| Formula | System | Theory | Remark | Result |
|---|---|---|---|---|
| SiO2(101) surface in the α-cristobalite phase with a silanol number of 4.9 OH/nm² (single silanols) | etch step (*O)TiF3 + H2O(g) → *OH + TiF3(OH)(g) (H2O breaking the last Ti-O back bond; once the site has reacted with 2 HF; Ti in place of the reacting Si atom; the site also has a dative bond to *OH), 1.63 nm² cell | r²SCAN+rVV10 | this method missed its lab check on barriers; a higher saddle may lie on the way; the saddle covers only a later part of the step | energy barrier from the adsorbed reactants to the transition state 0.87 eV; ΔE_TS vs. isolated reactants 0.25 eV; overall barrier height (greatest energy of any state above any preceding one, desorption steps included) 1.45 eV |
| hydrogen-passivated Si0.5Ge0.5(100)-2×1 surface with a single H bonded to every dimer atom | etch step (*Ge)(*Si)(*SiH)Ge(OH) + H2O(g) + H2O(g) → (*Ge)(*Si)Ge(OH)2 + *SiH2 + H2O(g) (H2O breaking the Ge-Si dimer bond, with a second H2O as the proton's relay), at the Ge that starts bonded to O at 1.81, Si at 2.40, Si at 2.48 and Ge at 2.45 Å, whose 2.48 Å bond breaks, 1.22 nm² cell | HSE06-D3(BJ)//r²SCAN+rVV10 with a ωB97M-V cluster correction | r2SCAN+rVV10 missed its lab check on barriers; a higher saddle may lie on the way; a lower path may exist; one random arrangement of the alloy; the saddle covers only part of the step | energy barrier from the adsorbed reactants to the transition state 1.61 eV; ΔE_TS vs. isolated reactants 0.69 eV; ΔE‡_rev (adsorbed products → TS) 1.46 eV |